ordered Hg₀.₅Cd₀.₅CO₃ (C2/c, no. 15)
functional: r2SCAN meta-GGA
electrons per atom (filled shells, O 2p): 4.9
band centre from the valence band top (filled shells, O 2p): -3.68 eV